According to transition-state theory on r2SCAN+rVV10, one HF molecule in Si27C18O45H54 model of porous organosilicate glass (SiCOH) with two methyls for every three silicon atoms (at one cell's bottleneck, centred 2.26 Å from the nearest atom of the undisturbed glass, closest contact H to H 2.10 Å) (remark: not checked against measurements; the glass is a bond-switching model; may hold only below about 10^4 Pa; one of the path's saddles is unconfirmed, so the barrier may be too low; a lower path may be missing; uncertain by an order of magnitude or more; a real film may be far more permeable) has a cell-specific log10 permeability (mol/(m s Pa), dilute gas, T = 25 °C) of -9.4.

At the transition-state theory on r2SCAN on r2SCAN+rVV10 geometries level, one NH3 molecule in SiO2 in non-crystalline form (remark: not checked against measurements; a learned potential made the glass; uncertain by an order of magnitude or more; a real film may be far more permeable; in some cells a lower path may be missing) shows a common logarithm of the infinite-dilution permeability in mol m⁻¹ s⁻¹ Pa⁻¹ at T = 200 °C (median of 5 supercells) of -20.9, a common logarithm of the infinite-dilution permeability in mol m⁻¹ s⁻¹ Pa⁻¹ at T = 400 °C (median of 5 supercells) of -19.3 and a common logarithm of the infinite-dilution permeability in mol m⁻¹ s⁻¹ Pa⁻¹ at T = 900 °C (median of 5 supercells) of -17.5.

According to transition-state theory on r2SCAN+rVV10, one H2 molecule in a-SiBCN (8 at.% H, Si28B24N54C8H10 supercell) (at one cell's bottleneck, in a ring of 4 Si, 5 B and 9 N atoms, centred 1.78 Å from the nearest atom of the undisturbed glass, closest contact H to H 1.84 Å) (remark: not checked against measurements; the glass is a bond-switching model; for the intact gas, which may also react with the glass; uncertain by an order of magnitude or more; a real film may be far more permeable) has a cell-specific log10 permeability (mol/(m s Pa), dilute gas, T = 25 °C) of -15.5, a cell-specific log10 permeability (mol/(m s Pa), dilute gas, T = 200 °C) of -14.4 and a cell-specific log10 permeability (mol/(m s Pa), dilute gas, T = 400 °C) of -13.9.